{"formula": "AgSn(100)", "sg": "I4/m, no. 87", "case": "15.9 Å slab", "xc": "HSE", "theoretical band gap [eV]": 0.00}
{"formula": "FrPbCO3F(11-20)", "sg": "P-6m2, no. 187", "case": "13.5 Å slab", "xc": "DFT-LDA", "remark": "doubtful: the cells may differ in a second way, such as a distortion that only some of them made, so their differences needn't come from the stated change", "theoretical band gap [eV]": 3.11}
{"formula": "ZrSHBr", "sg": "R3m, no. 160", "xc": "HSE06+D3", "theoretical band gap [eV]": 2.89}
{"formula": "Sc3Mn2IrSn3", "sg": "Amm2, no. 38", "xc": "GGA-PBEsol", "mean atomic volume [Å³/atom]": 18.9}
{"formula": "Zr2Sn3S7Se3", "sg": "Cm, no. 8", "xc": "HSE06+D3", "mean atomic volume [Å³/atom]": 24.5}
{"formula": "MgCd4Zn3S8", "sg": "Pm", "case": "neutral S vacancy (site 5 of 8), 32-atom cell, from the pure elements", "xc": "r²SCAN", "E_f [eV]": 2.80}
{"formula": "VNbO4", "sg": "C2/m, no. 12", "xc": "GGA-PBEsol", "longitudinal acoustic velocity (polycrystalline average) [km s⁻¹]": 7.461, "transverse elastic wave velocity in the polycrystal [km s⁻¹]": 3.560, "Debye temperature Θ_D from the average sound velocity [K]": 514.9}
{"formula": "LaZr8", "sg": "I4/mmm, no. 139", "xc": "GGA-PBEsol", "stiffness matrix element C33 [GPa]": 102.5, "stiffness matrix element C44 [GPa]": 46.55, "Voigt-Reuss-Hill Poisson ratio ν_VRH": 0.351, "longitudinal acoustic velocity (polycrystalline average) [km s⁻¹]": 4.129, "transverse elastic wave velocity in the polycrystal [km s⁻¹]": 1.978, "Debye temperature Θ_D from the average sound velocity [K]": 232.5}
{"formula": "Mg2Pt4Pd2B(101)", "sg": "I4/mmm, no. 139", "case": "18.6 Å slab", "xc": "GGA-PBEsol", "theoretical band gap [eV]": 0.00}
{"formula": "Ga6Al2As7Sb", "sg": "Cm", "xc": "r²SCAN", "mean atomic volume [Å³/atom]": 23.5}
{"formula": "NiV2Se6", "sg": "C2/m, no. 12", "xc": "HSE06+D3(BJ)", "density of states within about 0.2 eV of the Fermi energy [states/eV per atom]": 0.173}
{"formula": "SmOBr (samarium oxybromide)", "sg": "P4/nmm, no. 129", "case": "(100) face, 3.9 Å slab", "xc": "r²SCAN", "magnetic moment per atom [μB/atom]": 1.67}
{"formula": "Sc8C5", "sg": "C2/m, no. 12", "case": "neutral vacant C site (Va_C) (site 1 of 3), supercell size: 26 atoms", "xc": "HSE", "density of states within about 0.4 eV of the Fermi energy [states/eV per atom]": 0.455}
{"formula": "Ir5Rh", "sg": "Amm2", "case": "(110) surface, 5.8 Å film", "xc": "HSE", "density of states within about 0.2 eV of the Fermi energy [states/eV per atom]": 0.654}
{"formula": "MgRhCoSi", "sg": "F-43m, no. 216", "xc": "DFT-LDA", "remark": "doubtful: it includes the strain energy of another functional's geometry", "ΔE_f [eV atom⁻¹]": -0.57}
{"formula": "Zr5Rh2Pt", "sg": "Fmmm", "case": "neutral Pt-on-Zr antisite (15-fold site), 32-atom cell", "xc": "GGA-PBEsol", "density of states within about 0.4 eV of the Fermi energy [states/eV per atom]": 1.033}